Calculated properties

[DFT (PBEsol)] AgCuAl2(110) slab (Pmmm), 6.1 Å thick film: surface energy = 1.08 J/m2
[PET-OMAD-S (machine-learned potential)] TiMo2(010) slab (Fmmm), 11.4 Å thick film: surface energy = 2.54 J/m2
[DFT (PBEsol)] chalcopyrite copper indium disulfide(110) slab (I-42d), 9.7 Å thick film: surface energy = 0.50 J/m2
[DFT (r2SCAN)] half-Heusler magnesium silver antimonide(110) slab, 4.6 Å thick film (remark: doubtful: it includes the strain energy of another functional's geometry): surface energy = 0.64 J/m2
[DFT (PBEsol)] NaCl-type tin monoarsenide(001) slab, 17.2 Å thick film: surface energy = 0.45 J/m2
[DFT (PBEsol)] Rb2PdC2(11-20) slab (P-3m1), 10.7 Å thick film: surface energy = 0.31 J/m2
[BLYP] θ-aluminium oxide(100) slab (C2/m), 17.4 Å thick film (remark: doubtful: it includes the strain energy of another functional's geometry): surface energy = 0.62 J/m2; vs lab value: Al2O3 (phase not stated): mean surface energy = 0.905 J/m² (polycrystal)
[DFT (PBEsol)] Ag3PS4 (Pmn21), (100) surface, 11.3 Å film: surface energy = 0.32 J/m2
[PET-OMat-S (machine-learned potential)] PbCdSe2(100) slab (Pmn21), 4.0 Å thick film: surface energy = 0.16 J/m2
[PW91] TiNbSi4(110) slab (F222), 8.3 Å thick film (remark: doubtful: it includes the strain energy of another functional's geometry): surface energy = 2.30 J/m2
[DFT (PBEsol)] ZrB12 (zirconium dodecaboride) (Fm-3m), (001) face, 11.1 Å thick film: surface energy = 3.98 J/m2
[DFT (r2SCAN)] Mg4PBr5(10-10) slab (P-62m), 6.8 Å thick film: surface energy = 0.14 J/m2
[MACE-MPA-0 (machine-learned potential)] Fe3Ni2 (C2/m), (100) surface, 11.3 Å film (remark: doubtful: the cells may differ in a second way, such as a distortion that only some of them made, so their differences needn't come from the stated change): surface energy = 2.37 J/m2
[MACE-MPA-0 (machine-learned potential)] TaNbGa6(110) slab (Cmme), 4.6 Å thick film: surface energy = 1.04 J/m2
[DFT (PBEsol)] chalcopyrite copper gallium selenide(110) slab, 7.9 Å thick film: surface energy = 0.43 J/m2
[r2SCAN+rVV10] vacancy-ordered double perovskite Rb2WCl6 (Fm-3m), (111) surface, 22.7 Å film (remark: doubtful: it includes the strain energy of another functional's geometry): surface energy = 0.19 J/m2
[DFT (LDA)] AgGaTe2 (I-42d), (110) surface, 6.7 Å film (remark: doubtful: it includes the strain energy of another functional's geometry): surface energy = 0.39 J/m2
[MEAM (force field)] hcp Pd (P63/mmc), (10-10) surface, 18.8 Å film: surface energy = 1.44 J/m2; vs lab value: Pd (fcc, Fm-3m): mean surface energy = 2.1 J/m²
[DFT (PBE)] SrGa2H2(11-20) slab (P-3m1), 8.9 Å thick film: surface energy = 0.92 J/m2
[DFT (PBE)] TlAlPAs (Pm), (010) surface, 14.6 Å film: surface energy = 0.40 J/m2
[revPBE] chalcopyrite cadmium germanium diphosphide(110) slab (I-42d), 8.1 Å thick film (remark: doubtful: it includes the strain energy of another functional's geometry): surface energy = 0.52 J/m2
[revPBE] CuAl(110) slab (P4/mmm), 6.2 Å thick film (remark: doubtful: it includes the strain energy of another functional's geometry): surface energy = 1.04 J/m2
[DFT (r2SCAN)] ScAlN2(11-20) slab (R3m), 11.5 Å thick film: surface energy = 1.49 J/m2
[DFT (LDA)] B20 nickel monosilicide(001) slab (P213), 11.2 Å thick film (remark: doubtful: it includes the strain energy of another functional's geometry): surface energy = 1.14 J/m2
[SevenNet-l3i5 (machine-learned potential)] Pd4S (P-421c), (100) surface, 7.7 Å film: surface energy = 1.01 J/m2
[DFT (PBEsol)] rutile ZnF2 (P42/mnm), (110) surface, 10.0 Å film: surface energy = 0.49 J/m2
[PET-OMAD-S (machine-learned potential)] Pt3Au(001) slab (C2/c), 4.6 Å thick film: surface energy = 1.52 J/m2
[DFT (PBEsol)] Ga3PAsSb(11-20) slab (P3m1), 4.1 Å thick film: surface energy = 0.50 J/m2
[DFT (PBE)] cubic indium(III) nitride(110) slab, 3.6 Å thick film: surface energy = 1.04 J/m2
[DFT (PBEsol)] YScAl2N4 (R-3m), (11-20) surface, 6.2 Å film: surface energy = 2.08 J/m2
[PET-MAD-S 1.6 (machine-learned potential)] TiNbCN(010) slab (C2/m), 4.6 Å thick film: surface energy = 3.39 J/m2
[DFT (PBE)] PtInAl(110) slab (F-43m), 4.4 Å thick film: surface energy = 0.86 J/m2